DFT results

r²SCAN on r²SCAN+rVV10 geometries gives the reaction Ge-Se + H2S → Ge-SH + H-Se of one molecule with one Ge-Se bond in non-crystalline GeSe2 (one bond selected for low ETS, r = 2.4 Å, CN(attacked Ge) = 4 Se, CN(leaving Se) = 2 Ge, θ(Ge–Se–Ge) = 81°) (remark: the same calculation in r2SCAN+rVV10 missed its lab check on reaction energies; a learned potential made the glass) an energy of reaction from the separated gas molecule and glass, negative when energetically favored of 0.38 eV.
RPBE//rev-vdW-DF2 predicts that the dissociation of adsorbed CH3NNH into adsorbed CH3NN and H on Pt(111) (remark: not checked against measurements) has a ΔE of reaction with adsorbates at infinite separation of -0.32 eV.
r²SCAN+rVV10 predicts that the etch step (*Si)(*SiF)2SiF + F(g) → Si-F-Si, with the radical bridging the two atoms whose bond has parted (F• breaking the Si-Si chain bond) on mono-F-terminated Si(110), one F per top-layer Si (simulation cell with a 1.25 nm² cross-section parallel to the surface) (remark: not checked against measurements; a structure isn't fully relaxed) has a reaction energy referenced to the separated reactants of -2.93 eV.
RPBE//rev-vdW-DF2 gives MoOI3(ads) → MoI3(ads) + O(ads) on tetragonal MoSi2(110) (Mo/Si termination) (remark: this method puts whole depositions too far uphill) a ΔE of reaction with adsorbates at infinite separation of 0.23 eV.